{"formula": "MoSeTe", "sg": "#186", "case": "ultrathin sheet, 1 monolayer", "xc": "sX-LDA", "remark": "doubtful", "electron affinity [eV]": 4.5}
{"formula": "MnNi2S6", "sg": "C2/m", "case": "sheet, 1 layer", "xc": "hybrid DFT (HSE06)", "net magnetic moment μ [μ_B/atom]": 0.3}
{"formula": "rhombohedral GaLaO₃", "case": "Sr atom occupying a La lattice site (Sr_La), 1 of 8 replaced", "xc": "HSE03", "remark": "doubtful", "net spin magnetization integrated over the cell [μB]": 1}
{"formula": "Ca₃RhZn₃", "sg": "#2", "xc": "EV93", "electronic density of states near the Fermi level (within about 0.4 eV) [states/eV per atom]": 0.597}
{"formula": "F₆Fr₂LuRb", "sg": "#225", "case": "(110) face, slab thickness = 10.2 Å", "xc": "DFT-PBEsol", "electron affinity [eV]": 1.9}
{"formula": "CoGa₂Sc₄Zn", "sg": "#166", "case": "neutral Co-on-Zn antisite (Co_Zn), 32-atom simulation cell, with respect to the elemental phases", "xc": "MACE-MPA-0 (machine-learned potential)", "formation energy E_f [eV]": 0.3}
{"formula": "N₂WZn", "sg": "#194", "xc": "PET-OMat-S (machine-learned potential)", "ΔHf [eV per atom]": -0.3}
{"formula": "LiO", "sg": "#187", "case": "(112̄0) face, slab thickness = 6.2 Å", "xc": "HSE12", "electron affinity [eV]": 0.9}
{"formula": "GeO₄Sr₂", "sg": "#70", "xc": "optB86b-vdW", "calculated Eg^dir [eV]": 3.671}
{"formula": "CaClCs₂I₃", "sg": "#71", "xc": "LAK", "remark": "doubtful: it includes the strain energy of another functional's geometry", "mixing enthalpy with respect to I4/mmm Cs₂CaI₄ and I4/mmm Cs₂CaCl₄ [meV per atom]": -22.29}
{"formula": "D022 Al₃V", "case": "Au atom occupying an Al lattice site (Au_Al) (site 2 of 2), 1 of 27 replaced", "xc": "DFT (LDA)", "electronic density of states near the Fermi level (within about 0.4 eV) [states/eV per atom]": 0.389}
{"formula": "AlCo₄Y", "sg": "#187", "case": "Ni atom occupying a Co lattice site (Ni_Co) (6-fold site), 1 of 24 replaced", "xc": "DFT (r2SCAN)", "electronic density of states near the Fermi level (within about 0.4 eV) [states/eV per atom]": 0.783, "spin polarisation of the electronic states near the Fermi level [%]": -50.23, "net spin magnetization integrated over the cell [μB]": 32.02, "largest atomic spin magnetic moment [μB]": 1.804}
{"formula": "Heusler GaNi₂V", "xc": "mBEEF", "electronic density of states near the Fermi level (within about 0.2 eV) [states/eV per atom]": 0.728, "average Fermi velocity [10⁵ m/s]": 2.873}
{"formula": "CaCuSb", "sg": "#194", "case": "Sn atom occupying a Sb lattice site (Sn_Sb), 1 of 8 replaced", "xc": "PET-MAD-S 1.6 (machine-learned potential)", "substitutional energy [eV]": 1.2}
{"formula": "GdPtSi", "sg": "#109", "case": "(100) face, slab thickness = 8.2 Å", "xc": "DFT-PBEsol", "nearest-neighbor distance averaged over all atoms [angstrom]": 2.545, "distance between the top and bottom atomic planes of the slab [angstrom]": 6.376, "smallest interatomic separation [angstrom]": 2.306}
{"formula": "Al₂As₅B₂In", "sg": "#8", "case": "Pb atom occupying an Al lattice site (Pb_Al) (site 2 of 2), 1 of 6 replaced", "xc": "r2SCAN+SOC", "substitutional energy [eV]": 2.8}
{"formula": "AuPt₂Zn", "sg": "#15", "xc": "PET-OMAD-S (machine-learned potential)", "polycrystalline shear wave velocity [km s⁻¹]": 1.454, "Debye temperature ΘD from the average sound velocity [K]": 198.6}
{"formula": "Cs₂K₂Na₄Se₃Te", "sg": "#6", "xc": "DFT-PBEsol", "cell volume per atom [Å³/atom]": 32}
{"formula": "Fe₄TaV", "sg": "#216", "case": "Ru atom occupying a Fe lattice site (Ru_Fe), 1 of 16 replaced", "xc": "DFT-PBEsol", "remark": "doubtful", "electronic density of states near the Fermi level (within about 0.4 eV) [states/eV per atom]": 1.362, "spin polarisation of the electronic states near the Fermi level [%]": -3.43, "net spin magnetization integrated over the cell [μB]": 10.96, "largest atomic spin magnetic moment [μB]": 1.057}
{"formula": "Ba₂Bi₂In₃", "case": "(100)-oriented film, thickness: approx. 12 Å, indexing: ordered cell, substitution: Pb for outermost Bi", "xc": "DFT (LDA)", "work function Φ [eV]": 3.2}
{"formula": "As₅Ga₆In₂Sb₃", "sg": "#156", "case": "S atom occupying an As lattice site (S_As) (site 3 of 5), 1 of 15 replaced", "xc": "DFT (r2SCAN)", "lattice parameter a [angstrom]": 4.208, "lattice parameter c [angstrom]": 27.72, "average distance from the dopant site to its 4 nearest neighbors [angstrom]": 2.533, "lattice volume change on a per-atom basis [%]": 0.369}
{"formula": "In3Ga5Se4S4", "sg": "P3m1", "case": "Te substituting for Se (site 2 of 4), 1 in 12", "xc": "r2SCAN+D3(BJ)", "lattice parameter a [angstrom]": 3.770, "average distance from the dopant site to its 3 nearest neighbors [angstrom]": 2.758, "lattice volume change on a per-atom basis [%]": 1.147}
{"formula": "RhSiTa", "sg": "#62", "case": "(001) face, slab thickness = 10.9 Å", "xc": "r2SCAN+D3(BJ)", "electronic density of states near the Fermi level (within about 0.2 eV) [states/eV per atom]": 0.578}
{"formula": "CuMg₅Rh₆", "sg": "#12", "case": "Fe atom occupying a Rh lattice site (Fe_Rh) (next to 2 Cu, 6 Mg and 6 Rh), 1 of 12 replaced", "xc": "DFT (LDA)", "electronic density of states near the Fermi level (within about 0.4 eV) [states/eV per atom]": 0.805, "spin polarisation of the electronic states near the Fermi level [%]": -12.42, "net spin magnetization integrated over the cell [μB]": 3.826, "largest atomic spin magnetic moment [μB]": 2.997}